With r2SCAN+U+rVV10, we obtain for AtCl2Ti (space group Amm2) a distance between the nearest titanium and chlorine atoms of 2.42 Å and a distance between the nearest titanium and astatine atoms of 2.89 Å.
With r2SCAN meta-GGA, we obtain for B2Co5GaZn2 (space group P4/mbm) a distance between the nearest cobalt and boron atoms of 1.97 Å, a distance between the nearest cobalt and gallium atoms of 2.40 Å and a distance between the nearest zinc and boron atoms of 2.43 Å.
With r2SCAN meta-GGA, we obtain for Co3CuGe4La2 (space group P-4m2) a distance between the nearest cobalt and germanium atoms of 2.38 Å, a distance between the nearest copper and germanium atoms of 2.50 Å and a distance between the nearest lanthanum and germanium atoms of 3.18 Å.
Calculations on LiTl2NpSe4 (space group P2/m) with r2SCAN+rVV10 yield a distance between the nearest neptunium and selenium atoms of 2.65 Å, a distance between the nearest lithium and selenium atoms of 2.74 Å and a distance between the nearest thallium and selenium atoms of 3.18 Å.
With r2SCAN+rVV10, we obtain for BrCaCl2Tl (space group Cmcm) a distance between the nearest calcium and chlorine atoms of 2.73 Å, a distance between the nearest calcium and bromine atoms of 2.85 Å and a distance between the nearest thallium and bromine atoms of 3.24 Å.
With r2SCAN+rVV10, we obtain for AuNaSe3Th (space group Cmcm) a distance between the nearest gold and selenium atoms of 2.58 Å, a distance between the nearest thorium and selenium atoms of 2.93 Å and a distance between the nearest sodium and selenium atoms of 3.10 Å.
Calculations on NpO5SrZn (space group C2/c) with r2SCAN+U yield a distance between the nearest zinc and oxygen atoms of 1.94 Å, a distance between the nearest neptunium and oxygen atoms of 2.00 Å and a distance between the nearest strontium and oxygen atoms of 2.46 Å.
With r2SCAN meta-GGA, we obtain for F6HgK3 (space group P21/c) a distance between the nearest mercury and fluorine atoms of 2.09 Å and a distance between the nearest potassium and fluorine atoms of 2.55 Å.
Calculations on C30H22Br8Cd2N4O12 (space group P-1) with r2SCAN+rVV10 yield a distance between the nearest nitrogen and cadmium atoms of 2.28 Å.
Calculations on GaMg14Zn (space group P-6m2) with r2SCAN meta-GGA yield a distance between nearest magnesium atoms of 3.07 Å, a distance between the nearest magnesium and zinc atoms of 3.07 Å and a distance between the nearest magnesium and gallium atoms of 3.09 Å.
Calculations on ordered K3OI0.5Br0.5 (space group P4/mmm) with r2SCAN+rVV10 yield a distance between the nearest potassium and oxygen atoms of 2.60 Å, a distance between the nearest potassium and bromine atoms of 3.64 Å and a distance between the nearest potassium and iodine atoms of 3.68 Å.
With r2SCAN meta-GGA, we obtain for Na3Th(CO3)4 (space group R32) a distance between the nearest carbon and oxygen atoms of 1.25 Å, a distance between the nearest sodium and oxygen atoms of 2.31 Å and a distance between the nearest thorium and oxygen atoms of 2.40 Å.
With r2SCAN meta-GGA, we obtain for IrRuScY (space group F-43m) a distance between the nearest scandium and ruthenium atoms of 2.86 Å, a distance between the nearest yttrium and iridium atoms of 2.86 Å and a distance between the nearest yttrium and ruthenium atoms of 2.86 Å.
With r2SCAN meta-GGA, we obtain for BaNiZn4 (space group Immm) a distance between nearest nickel atoms of 2.30 Å, a distance between nearest zinc atoms of 2.37 Å, a distance between the nearest nickel and zinc atoms of 2.38 Å and a distance between the nearest barium and zinc atoms of 3.50 Å.
With r2SCAN+U+rVV10, we obtain for AgBr6CuTl2 (space group P21/c) a distance between the nearest copper and bromine atoms of 2.42 Å, a distance between the nearest silver and bromine atoms of 2.57 Å and a distance between the nearest thallium and bromine atoms of 3.38 Å.
Calculations on AuGaScZn (space group F-43m) with r2SCAN meta-GGA yield a distance between the nearest gold and zinc atoms of 2.81 Å, a distance between the nearest scandium and gold atoms of 2.81 Å and a distance between the nearest scandium and gallium atoms of 2.81 Å.
With r2SCAN+rVV10, we obtain for NaOsBr5 (space group C2/c) a distance between the nearest osmium and bromine atoms of 2.48 Å and a distance between the nearest sodium and bromine atoms of 2.93 Å.
Calculations on Au4Ba3Sr4 (space group Immm) with r2SCAN meta-GGA yield a distance between the nearest strontium and gold atoms of 3.26 Å and a distance between the nearest barium and gold atoms of 3.51 Å.
With r2SCAN meta-GGA, we obtain for La4PSn2 (space group C2/m) a distance between the nearest lanthanum and phosphorus atoms of 2.93 Å and a distance between nearest tin atoms of 2.97 Å.
With r2SCAN meta-GGA, we obtain for K2Mg3O4 (space group C2/c) a distance between the nearest magnesium and oxygen atoms of 1.94 Å and a distance between the nearest potassium and oxygen atoms of 2.73 Å.
Calculations on Cu3MnPd6 (space group P21/m) with r2SCAN meta-GGA yield a distance between the nearest palladium and copper atoms of 2.57 Å, a distance between the nearest manganese and palladium atoms of 2.68 Å and a distance between nearest palladium atoms of 2.69 Å.
With r2SCAN+rVV10, we obtain for PtRhSr6 (space group Amm2) a distance between the nearest strontium and rhodium atoms of 3.00 Å and a distance between the nearest strontium and platinum atoms of 3.04 Å.
With r2SCAN meta-GGA, we obtain for BFe6P2 (space group P-62m) a distance between the nearest iron and boron atoms of 2.13 Å and a distance between the nearest iron and phosphorus atoms of 2.28 Å.
With r2SCAN meta-GGA, we obtain for MnAgAuGa (space group P-4m2) a distance between the nearest manganese and silver atoms of 2.76 Å, a distance between the nearest manganese and gold atoms of 2.76 Å, a distance between the nearest silver and gallium atoms of 2.77 Å and a distance between the nearest gold and gallium atoms of 2.77 Å.
Calculations on KNa2NpO4 (space group Fmmm) with r2SCAN+U yield a distance between the nearest neptunium and oxygen atoms of 1.97 Å, a distance between the nearest sodium and oxygen atoms of 2.38 Å and a distance between the nearest potassium and oxygen atoms of 2.58 Å.
Calculations on GaNbNi4 (space group C2/m) with r2SCAN meta-GGA yield a distance between the nearest nickel and gallium atoms of 2.52 Å, a distance between nearest nickel atoms of 2.53 Å and a distance between the nearest niobium and nickel atoms of 2.56 Å.
Calculations on Li2FeSiO4 (space group Pnma) with r2SCAN+U yield a distance between the nearest silicon and oxygen atoms of 1.63 Å, a distance between the nearest lithium and oxygen atoms of 1.93 Å and a distance between the nearest iron and oxygen atoms of 1.98 Å.
With r2SCAN+rVV10, we obtain for As2K2Zr (space group Ibam) a distance between the nearest zirconium and arsenic atoms of 2.61 Å and a distance between the nearest potassium and arsenic atoms of 3.30 Å.
With r2SCAN meta-GGA, we obtain for Ga2Ni4V3 (space group P-3m1) a distance between the nearest nickel and gallium atoms of 2.43 Å and a distance between the nearest vanadium and nickel atoms of 2.46 Å.
With r2SCAN meta-GGA, we obtain for B2CoIrY (space group I-4m2) a distance between the nearest cobalt and boron atoms of 2.08 Å, a distance between the nearest iridium and boron atoms of 2.08 Å and a distance between the nearest yttrium and boron atoms of 2.97 Å.
Calculations on CFeMn2Zn (space group P4/mmm) with r2SCAN meta-GGA yield a distance between the nearest iron and carbon atoms of 1.88 Å, a distance between the nearest manganese and carbon atoms of 1.99 Å and a distance between the nearest manganese and zinc atoms of 2.74 Å.
Calculations on C11H14N4O9 (space group P21) with r2SCAN+rVV10 yield a distance between the nearest hydrogen and oxygen atoms of 1.01 Å, a distance between the nearest hydrogen and nitrogen atoms of 1.03 Å, a distance between the nearest carbon and hydrogen atoms of 1.08 Å, a distance between the nearest carbon and oxygen atoms of 1.22 Å, a distance between the nearest oxygen and nitrogen atoms of 1.23 Å and a distance between nearest carbon atoms of 1.37 Å.